{"formula": "diamond cubic Si", "sg": "Fd-3m, #227", "case": "substitutional As dopant next to a substitutional Pt dopant (As_Si–Pt_Si), charge -1, spin 1, about C3v symmetry, nucleus: Si with 4 Si at 2.36 Å, 7.69 Å from the atom with the most spin, mean of 6 alike", "xc": "DD-PBE0 on HSE06 geometries", "remark": "the ground state is unsure; sensitive to the k-mesh; rough, as it's sensitive to the k-mesh; the isotropic part lacks core polarization", "isotropic part of the ²⁹Si hyperfine tensor [MHz]": -3.55, "A_dip(²⁹Si) (A∥ = A_iso + 2A_dip) [MHz]": -0.86}
{"formula": "4H-SiC", "sg": "P63mc", "case": "interstitial C next to interstitial H, 4H polytype, charge 0, spin 1/2, about Cs symmetry, nucleus: Si with 4 C at 1.81 to 1.89 Å, 2.59 Å from the atom with the most spin, mean of 2 alike", "xc": "PBEsol on HSE06 geometries", "remark": "the isotropic part lacks core polarization", "isotropic part of the ²⁹Si hyperfine tensor [MHz]": -83.9, "A_dip(²⁹Si) (A∥ = A_iso + 2A_dip) [MHz]": -7.00}